Computed values

compound	symmetry	theory	atomic volume [Å³ per atom]
Rb2TlAlF6	Fm-3m	r²SCAN	18
Zr3N3SF	Cmcm	r²SCAN	15